1. ordered Ta0.25Nb0.75C in No. 12: PBEsol average nearest-neighbor distance at the 6-coordinate C site 2.224 Å